{"compound": "the gas-phase protolysis SiBr3OH + H2O → SiBr2(OH)2 + HBr", "method": "ωB97X-D3(BJ)", "bond length r(Si–Br) (reactant 1, reacting bond) [angstrom]": 2.17, "Mayer bond index for the Si-Br bond that reacts in the first reactant": 1.25, "first reactant's Hirshfeld charge on silicon [e]": 0.34, "length of the reacting H–O bond in the second reactant [angstrom]": 0.96, "Mayer bond order of the reacting H-O bond in the second reactant": 1.00}
{"compound": "product complex for the gas-phase ligand-exchange reaction SiBr₄ + In(CH₃)₃ → SiBr₃CH₃ + In(CH₃)₂Br", "system": "spin multiplicity 1", "method": "ωB97X-D3(BJ)", "d(Si–Br) for the bond broken by the reaction [angstrom]": 4.08, "Mayer bond order of the Si–Br bond broken in the reaction": 0.00, "d(In–C) for the bond broken by the reaction [angstrom]": 4.80, "Mayer bond order of the In–C bond broken in the reaction": 0.00, "Si-C bond distance (bond that forms during the reaction) [angstrom]": 1.83, "Mayer bond order of the new Si–C bond made by the reaction": 1.23}